First-principles data

Compound, Case, Theory, Remark, Log10 of the uptake rate on bare SiGe over that on SiO2 (400 °C), Log10 of the uptake rate on bare SiGe over that on SiO2 (500 °C), Log10 of the uptake rate on bare SiGe over that on SiO2 (600 °C)
"bare Si0.5Ge0.5(100), with buckled dimers (p(2×2)) versus amorphous SiO2 with 4.1 OH per nm²", "initial uptake of GeCl4 with no inhibitor, precursor partial pressure 10 Pa", transition-state theory on HSE06-D3(BJ)//r2SCAN+rVV10 (no better than guessing on published processes), "r2SCAN+rVV10 missed its lab check on sticking probabilities; first steps on ideal surfaces, not a film's selectivity; one patch of a glass that a learned potential made; the reference surface relaxed to a lower form; the slab has a lower form; this approach missed its lab check on selectivity; uptake on SiO2 may be too high", 6.6, 5.9, 5.3